DFT results

formula, symmetry, theory, result
Ir2ZnSi, Fm-3m, r2SCAN, Ir 5d contribution to N(E_F) in states per eV per Ir atom 0.42; Zn 3d contribution to N(E_F) in states per eV per Zn atom 0.005; Si 3p contribution to N(E_F) in states per eV per Si atom 0.15
Mn1 Rh2 Sc1, "Fm3̄m, cubic", r2SCAN, Sc 3d contribution to N(E_F) in states per eV per Sc atom 0.32; Mn 3d contribution to N(E_F) in states per eV per Mn atom 0.39; Rh 4d contribution to N(E_F) in states per eV per Rh atom 0.38